DFT results

## SnSi2 (space group I4/mmm, tetragonal)
PW91 results
mean density of states in a window of roughly ±0.2 eV centred on E_F: 0.469 states/eV per atom
avg. Fermi velocity v_F: 11.75 10⁵ m/s

## Sr2TiMnO6 (space group P4/mmm, tetragonal), on the lattice of Ca2TiMnO6
GGA-PBEsol results
maximum site-projected spin moment: 2.544 Bohr magnetons

## Li2TaPO6 (space group R-3, rhombohedral)
rSCAN results
harmonic average of the effective mass of holes over crystal directions: 2.613 mₑ

## Mg3SeTe2 (space group P-3m1, trigonal)
GGA-PBEsol results
theoretical density: 4.720 g cm⁻³
average nearest-neighbor distance: 2.859 angstrom
lattice constant a: 4.072 angstrom
lattice constant c: 9.974 angstrom
average distance from the Mg site to its 6 nearest neighbors: 2.880 angstrom